Calculated properties

formula	symmetry	system	expt.	theory	result
MgHf(BO₃)₂(101̄4)	#148	-	-	r2SCAN+rVV10	surface energy per unit area 1.23 J m⁻²
hexagonal lanthana	-	-	density 6.51 g/cm³ (hexagonal, X-ray), cohesive energy 6.98 eV per atom (atomization enthalpy at 298 K, from measured heats, thermochemical cycle)	r²SCAN	density ρ 6.58 g/cc; energy above the convex hull of competing phases -448 meV/atom; cohesive energy (E_coh) 6.96 eV per atom
Ho₂Ni₂Cu(013)	#71	spin-paired calculation	-	r²SCAN	surface energy per unit area 1.39 J m⁻²
V₄Pd₂C₃(0001)	#164	sites: 2	-	RPA, on RPBE's structures	E_ads^RPA(CO) -0.62 eV